Calculations on the (010) surface plane of Sc3Hf2ZrN6 in C2/m, #12 (thickness t = 4.8 Å) with HSE06 hybrid DFT (remark: doubtful: it includes the strain energy of another functional's geometry) yield a surface energy of 3.29 J/m². Calculations on a sheet of NiCl2 in P63mc (3 layers) with TASK yield a net magnetic moment μ of 0.67 μ_B/atom. Calculations on a two-dimensional crystal of Ta2CrS6 in C2/m, #12 (layer number N = 1) with HSEsol yield a computed band gap of 0.00 eV. Calculations on a (11-20)-cut slab of SrRh2Zn (slab thickness of about 11 Å, surface indexed in the ordered cell) with DFT (PBEsol) yield a cell length a of 5.810 angstrom, a b of 7.276 angstrom, a mean nearest-neighbour distance of 2.588 angstrom and a thickness d from the bottommost to the topmost atom of 8.921 angstrom. With HISS+SOC, we obtain for the (10-11) surface plane of LaC8 in P6/mmm, #191 (thickness t = 6.3 Å) a WF of 1.72 eV. With r2SCAN meta-GGA, we obtain for IrNi5 in Amm2, #38 an electronic DOS in a window of about ±0.4 eV centered on the Fermi energy of 1.295 states/eV per atom, an electron spin polarization in an energy window around EF of -63.37 % and a maximum site-projected spin moment of 0.857 μB. Calculations on a silver atom occupying a copper lattice site (Ag_Cu) in Hf6PdCu in C2/m, #12 (on 1 of 4 sublattice sites) with r²SCAN+rVV10 yield a substitution energy E_sub of 0.25 eV. Calculations on the (11-20) surface plane of SrRuFeO6 in P312, #149 (thickness t = 5.0 Å) with DFT (PBEsol) yield a net magnetic moment μ of 0.44 μ_B/atom. With r2SCAN meta-GGA, we obtain for a neutral Bi-on-Sc antisite (4-fold site) in Sc4BiS2 in P21/m (28-atom cell) an electronic DOS in a window of about ±0.4 eV centered on the Fermi energy of 0.537 states/eV per atom. With MACE-MPA-0 (machine-learned potential), we obtain for a hafnium atom occupying a strontium lattice site (Hf_Sr) (next to 8 Ag and 4 Zn) in Sr2Ag3Zn in Fmmm, #69 (on 1 of 12 sublattice sites) a substitution energy E_sub of 1.86 eV. With MACE-MPA-0 (machine-learned potential), we obtain for ScAl5As5Se in P1 a polycrystalline transverse sound velocity of 2.998 km s⁻¹ and an elastic-constant Debye temperature TD of 372.4 K. Calculations on the (110) surface plane of BaGeP2 in I-42d, #122 (thickness t = 10.2 Å) with DFT (PBEsol) yield a surface energy of 0.53 J/m². With HSE06 hybrid DFT, we obtain for a neutral Sn vacancy (next to 3 Au and 3 Cu) in AuCuIn2Sn4 in P3m1 (32-atom cell) an electronic DOS in a window of about ±0.4 eV centered on the Fermi energy of 0.425 states/eV per atom. Calculations on the (110) surface plane of Sc5Ir4In in P4/mmm, #123 (thickness t = 4.4 Å) with optB88-vdW yield a WF of 3.33 eV. Calculations on Cr substituting for B in chalcopyrite CuBSe2 in I-42d (1 in 10) with r2SCAN meta-GGA yield a net magnetic moment of the simulation cell (spin only) of 3 μB and a maximum site-projected spin moment of 3.152 μB. With HISS, we obtain for BaAuZn2Ga in I4mm an electronic DOS in a window of about ±0.4 eV centered on the Fermi energy of 0.384 states/eV per atom.